Compound	Symmetry	Method	Remark	Relative energy vs. the R-3c polymorph [meV atom⁻¹]
LiNbO3	C2/m	DFT-r2SCAN	doubtful: it includes the strain energy of another functional's geometry	34.90